Within HSE06, the (0 0 1) facet of weberite-type NbPr3O7 (terminated by half a plane of PrNb over 2 O, from the bulk band edges) (remark: 4f levels left out) is found to have an ionization energy of 6.23 eV.
Within HSE06, the (100) surface of MgAl4O7 in C2/c (ending in O over Al, from the bulk band edges) is found to have an ionization energy of 8.74 eV.
Within HSE06, the (0 1 0) facet of HgMg2Se3 in Cc (terminated by MgHgSe2 over Mg2Se2, from the bulk band edges) is found to have an ionization energy of 6.64 eV.
The (1 1 0) facet of Sn3Ag2Se4 in C2/m (terminated by Sn over AgSe, from the bulk band edges) was studied in HSE06, where its ionization energy equals 4.70 eV.
Within HSE06, the (1 0 1) facet of SnFeCu2Se4 in I-42m (terminated by half a plane of Sn over Se, from the bulk band edges) is found to have an ionization energy of 5.72 eV.
Within r²SCAN, the (1 1 0) facet of diamond-cubic Ge in Fd-3m (terminated by half a plane of Ge over Ge, from the bulk band edges) is found to have an ionization energy of 4.87 eV. In the lab, Ge (Fd-3m) shows an ionisation energy of 4.8 eV (photoelectric threshold).
The (1 0 0) facet of olivine-type Mg2GeS4 (terminated by Mg over 2 S, from the bulk band edges) was studied in HSE06, where its ionization energy equals 7.63 eV.
Within r²SCAN+rVV10, the (0001) facet of InSiTe in R-3m (terminated by Te over In, from the bulk band edges) is found to have an ionization energy of 4.85 eV.
Within r²SCAN+U, the (10-14) facet of SnCoF6 in R-3 (terminated by half a plane of F over half a plane of F and CoSnF2, from the bulk band edges) is found to have an ionization energy of 8.97 eV.
Within r²SCAN, the (11-23) facet of Hf7Ca2O16 in R-3 (terminated by 5 O over 3 O, from the bulk band edges) is found to have an ionization energy of 6.82 eV.
The (1 0 0) facet of Bi2Pd4Zr3Sb2 in I-42m (terminated by 2 Pd over Zr3Bi2Sb2, from the bulk band edges) was studied in r²SCAN, where its ionization energy equals 4.13 eV.
Within r²SCAN, the (0 1 0) facet of Gd2CuS2O14Te2 in P-1 (terminated by O over O and GdSO2Te, from the bulk band edges) is found to have an ionization energy of 6.83 eV.
The (2 1 0) facet of Ga3InSb4 in P-43m (terminated by half a plane of InGa over Sb, from the bulk band edges) was studied in r²SCAN+rVV10, where its ionization energy equals 4.56 eV.
The (01-11) facet of GaSrGeH in P3m1 (terminated by Ga over Sr, from the bulk band edges) was studied in HSE06, where its ionization energy equals 4.04 eV.
The (0 1 0) facet of SnSCNF in Pnma (terminated by SnSCNF over SnSCNF, from the bulk band edges) was studied in HSE06, where its ionization energy equals 6.00 eV.
Within HSE06, the (1 1 0) facet of Ga2TeSe4 in I4/m (terminated by half a plane of Te over Se, from the bulk band edges) is found to have an ionization energy of 5.68 eV.
Within HSE06, the (1 0 1) facet of TaCrF6 in I4/mmm (terminated by Cr over 2 F, from the bulk band edges) is found to have an ionization energy of 5.12 eV.
Within HSE06, the (0 0 1) facet of Al22GdO34 in P-1 (terminated by 2 Al over 8 O, from the bulk band edges) is found to have an ionization energy of 3.28 eV.
The (1 0 1) facet of Ca2Sr2P2O in I4/mmm (terminated by half a plane of CaO over Sr, from the bulk band edges) was studied in HSE06, where its ionization energy equals 2.83 eV.
Within r²SCAN, the (3 1 -1) facet of Ru3Sr2O8 in C2/m (terminated by O over O and Ru, from the bulk band edges) is found to have an ionization energy of 4.45 eV.
Within r²SCAN+rVV10, the (10-10) surface of wurtzite InP in P63mc (ending in InP over InP, from the bulk band edges) is found to have an ionization energy of 5.35 eV. Measurements on InP (F-43m) find an ionisation energy of 5.7 eV (sum of gap and electron affinity).
Within r²SCAN, the (1 0 0) facet of tetragonal Ru2Ge3 (terminated by half a plane of Ge over Ge and 2 Ru, from the bulk band edges) is found to have an ionization energy of 4.55 eV.
The (110) surface of Sc2Si9B36C in Cm (ending in SiB2 over 2 B, from the bulk band edges) was studied in r²SCAN, where its ionization energy equals 5.41 eV.
The (011) surface of SrTi4O8 in P-1 (ending in half a plane of O over half a plane of O and Ti, from the bulk band edges) was studied in r²SCAN+U, where its ionization energy equals 5.18 eV.
The (1 0 1) facet of AlGaCu2Se4 in I-4 (terminated by Se over Ga, Se and Al, from the bulk band edges) was studied in r²SCAN, where its ionization energy equals 5.22 eV.
Within HSE06, the (1 0 0) facet of ZrCaGeO5 in P-1 (terminated by Ca over O, from the bulk band edges) is found to have an ionization energy of 5.43 eV.
The (0 1 0) facet of CdCu2GeSe3S in Cm (terminated by half a plane of CuSe over CdGeSeS, from the bulk band edges) was studied in r²SCAN, where its ionization energy equals 5.48 eV.
The (1 1 -3) facet of FeCuY2O6 in P21/c (terminated by O over 3 O, from the bulk band edges) was studied in r²SCAN+U, where its ionization energy equals 6.24 eV.
Within r²SCAN+rVV10, the (0 1 0) facet of LiBH4·H2O in P21/c (terminated by 2 H over O, from the bulk band edges) is found to have an ionization energy of 7.58 eV.
The (110) surface of CsBC3BrF9 in P213 (ending in F (out of CF) over half a plane of F, half a plane of F, half a plane of F, F, C (out of CF) and C, from the bulk band edges) was studied in r²SCAN, where its ionization energy equals 7.95 eV.
Within r²SCAN+rVV10, the (1 0 0) facet of GaCsCl4 in Pnma (terminated by Cl over Cs, from the bulk band edges) is found to have an ionization energy of 7.43 eV.
Within HSE06, the (1 0 0) facet of RuSr2O5 in Pnma (terminated by 2 O over Sr (out of SrRu), O, Ru (out of SrRu) and SrO, from the bulk band edges) is found to have an ionization energy of 4.99 eV.